Computed values

According to DFT-r2SCAN, SnAs2O7 [No. 14] has a stiffness matrix element C11 of 94.3 GPa, a stiffness matrix element C12 of 28.7 GPa, a stiffness matrix element C13 of -1.8 GPa, a stiffness matrix element C22 of 73.6 GPa, a stiffness matrix element C23 of 10.0 GPa and a stiffness matrix element C33 of 92.4 GPa.

At the DFT-r2SCAN level, Cu3Sr2O5 [No. 71] shows an electron effective mass m* of 3.40 m0.

According to r2SCAN + spin-orbit coupling, lithium fluoride (LiF) has an energy separation between the VBM and the split-off band of 0.064 eV, a valence-band spin splitting of 0.00 meV, a valence-band spin-splitting coefficient α of 0.00 eV Å, a conduction-band spin splitting Δc of 0.00 meV and a coefficient α of the linear-in-k spin splitting in the conduction band of 0.00 eV Å.

According to DFT-r2SCAN, NiLuGe [No. 62] has an average partial charge on lutetium by Bader partitioning of 1.62 e, an average partial charge on nickel by Bader partitioning of -0.70 e and an average partial charge on germanium by Bader partitioning of -0.92 e.